DFT results

Task: estimate the DFT (r2SCAN) result for an O vacancy near the interface of amorphous HfO2 on amorphous InGaZn4O7 (4.0 Å into the amorphous InGaZn4O7 from interface 2, at a site bonded to 1 Ga + 2 Zn) (remark: one site in one model; one charge is only metastable; the glass itself may hold the carrier; the same calculation in HSE06 missed its lab check).
Answer: transition level above valence band of amorphous InGaZn4O7 (+1/0) 1.35 eV

Q: What does hybrid DFT (HSE06) give for missing O atom with 2 H atoms added, near the boundary of amorphous Al<sub>2</sub>O<sub>3</sub> on amorphous InGaZn<sub>4</sub>O<sub>7</sub> (z = 0.7 Å into amorphous Al<sub>2</sub>O<sub>3</sub>, with z = 0 at interface 1) (remark: one site in one model; a metastable level; this method missed its lab check)?
A: The transition level above valence band of amorphous InGaZn4O7 (+1/0) is 0.29 eV.